Computed values

tetragonal WIrO4 (space group I41md)
functional: r²SCAN
length of lattice vector a: 6.496 Å
cell length c: 6.295 Å

zinc-blende gallium(III) arsenide(110) slab (space group F-43m), d_slab = 16.1 Å
functional: PET-OMAD-S+D3(BJ) (machine-learned potential)
surface energy γ: 0.94 J/m2
measured: surface energy 0.86 J/m² (zinc-blende, (110) face)

tetragonal tin(II) fluoride(101) slab, d_slab = 8.6 Å
functional: HSE06
calculated min. direct gap: 4.695 eV

rhombohedral ordered In0.5Al0.5As0.5Sb0.5(11-20) slab (space group R3m), d_slab = 8.8 Å
functional: PBEsol
remark: doubtful: it includes the strain energy of another functional's geometry
surface energy γ: 0.56 J/m2

orthorhombic Mg3ZnSO3 (space group Amm2)
functional: LDA (VWN)
remark: doubtful: it includes the strain energy of another functional's geometry
E_mix (ref. Mg3ZnO4 and Mg3ZnS4, both Cmmm): 202.8 meV/atom

hexagonal MoPb2(0001) slab (space group P6422), d_slab = 12.6 Å
functional: PBEsol
remark: doubtful: the cell's symmetry or starting geometry may have kept it from a lower structure
WF: 4.12 eV

TiCrC2 (space group R-3m), (11-20) surface, 5.9 Å film
functional: PBEsol
remark: doubtful
density of states within about 0.2 eV of the Fermi energy: 0.582 states/eV per atom

B1 rubidium fluoride(001) slab, d_slab = 8.6 Å
functional: PBEsol
calculated min. direct gap: 5.009 eV
measured: bulk RbF (cubic NaCl, Fm-3m): band gap 10.0 eV

L12 AuCu3, neutral antisite Au on the Cu sublattice (AuCu), 32-atom supercell, Cu-rich conditions
functional: r²SCAN
remark: doubtful: it includes the strain energy of another functional's geometry
ΔEf: 0.55 eV

C40 TaSi2 (space group P6422), (0001) surface, 8.7 Å film
functional: PBEsol
density of states within about 0.2 eV of the Fermi energy: 0.730 states/eV per atom

LuAl3O6 (space group R3), Ge substituting for Al (site 1 of 3), 1 in 12
functional: HSE06@PBE
calculated widest gap in the density of states around EF: 3.433 eV
calculated energy gap between occupied and unoccupied states: 1.374 eV
total spin moment ms of the cell: 1 μ_B
maximum spin magnetic moment on a single atom: 0.248 μ_B

α-quartz silicon dioxide(0001) slab (space group P3121), d_slab = 9.1 Å
functional: PBE
calculated bandgap energy: 3.61 eV
measured: bulk SiO2 (quartz, P3121): band gap 9.0 eV (approximate)